DFT results

Q: What does HSE06 give for Ga₄AlBAs₆ in No. 156 (under biaxial strain of +1% in the (11-20) plane)?
A: The theoretical direct gap Eg,dir is 0.642 eV, the E(ε) − E(0) is 2.259 meV per atom and the mean in-plane stress (negative in compression) is 1.697 GPa.

Q: What does PBEsol give for Co₂PtCu in No. 99?
A: The lowest Γ-point phonon frequency excluding acoustic modes (imaginary reported as negative) is 114.9 cm-1.

Task: estimate the r2SCAN result for CuAg₆Sn₂ in No. 189.
Answer: crystallographic density Dx 9.457 g/cm³, ⟨dNN⟩ 2.757 Å, cell length a 7.977 Å, cell length c 3.021 Å and ⟨dNN⟩ (Sn site, 9-fold coordination) 2.980 Å

Task: estimate the SOGGA11 result for CaFe₂Si₂ in No. 139 (-1% uniaxial strain parallel to [001]).
Answer: net magnetic moment μ 0.19 μB per atom